Calculated properties

HISS predicts that a regular Si-Si bond near the interface of SiO2 on Si0.5Ge0.5(001) strained to Si (1.6 Å into the Si0.5Ge0.5 from interface 1) (remark: one site in one model; shallow levels aren't counted) has a charge state stable throughout the band gap of Si0.5Ge0.5 of 0.00 e.